{"compound": "Nd2(C3H2O6)3·6H2O", "space_group": "R32", "method": "r2SCAN meta-GGA", "remark": "signs depend on the cell's orientation", "frequency-doubling coefficient d11 [pm/V]": 1.04}
{"compound": "AgMg2GaS4", "space_group": "I-42m", "method": "r2SCAN meta-GGA", "remark": "signs depend on the cell's orientation", "frequency-doubling coefficient d14 [pm/V]": -3.80}